First-principles data

Task: estimate the MACE-MPA-0 (machine-learned potential) result for AsAu3Se4 (space group P-43m, No. 215).
Answer: bulk elastic modulus 53 GPa

Task: estimate the HSE result for ordered Cd0.75Mg0.25Se (space group R3m, No. 160).
Answer: bulk elastic modulus 50 GPa